First-principles data

crystal  system  theory  remark  result
SiO2 (amorphous, surface OH: 4.1 nm⁻²)  band of the Si-O stretch of O bonded to Hf and Si (one mode per cell) at the reacting site before the step O-H* + O-Hf(OH)3* → (O)2Hf(OH)2* + H2O (earlier: HfCl4 binds at O-H and loses Cl as HCl, then H2O replaces the grafted group's Cl with OH, releasing HCl (three times)), 1.5 nm² cell  rev-vdW-DF2  such values missed their lab check in r2SCAN+rVV10; one small patch, and a learned potential made the glass  vibrational frequency in the harmonic approximation 1073 1/cm
otherwise H-covered Si(111)  band of the bend of SiH bonded to three Si (4 modes per cell) beside the reacting site before the step SiH2Cl2(g) → SiHCl2* + H* (at two neighbouring top atoms (bare Si and bare Si)), 1.2 nm² cell  r2SCAN+rVV10  -  harmonic freq. (intensity-weighted avg.) 628 1/cm; harmonic freq. (deuterated, H → D) 469 1/cm